First-principles data

| crystal | symmetry | system | method | remark | surface energy per unit area [J/m^2] |
|---|---|---|---|---|---|
| TiO | P-62m | (11-22) surface | DFT-r2SCAN | - | 1.82 |
| CdHg3K8Te4 (310) | Pm-3m, cubic | - | r2SCAN+rVV10 | - | 0.42 |
| BaCoGa6 | P4/mmm | (101) surface, no spin | DFT-PBEsol | - | 0.94 |
| RuSn2H6 | Fm-3m | (311) surface | r2SCAN+rVV10 | may be polar | 0.07 |
| ThCr2Si2-type Ni2SmAs2 (105) | - | spin-restricted | DFT-r2SCAN | - | 0.87 |
| VCr2 | I4/mmm | (100) surface | DFT-r2SCAN | - | 2.52 |
| SnAlZnCu3O6 (010) | C2, monoclinic | - | DFT-r2SCAN | may be polar | 1.09 |
| Mg13Cd7Zn14SnSe35 | P1 | (01-2) surface | DFT-r2SCAN | - | 0.45 |
| Ir3Ba4Si20 (211) | Pm-3n, cubic | - | DFT-r2SCAN | - | 0.83 |
| Bi2SrO4 (11-1) | C2/c, monoclinic | - | r2SCAN+U | - | 0.38 |
| GaIr4Sc5 (111) | P4/m, tetragonal | - | DFT-r2SCAN | - | 1.85 |
| TiZnGa2 | P42/mmc | (001) surface | DFT-r2SCAN | - | 1.46 |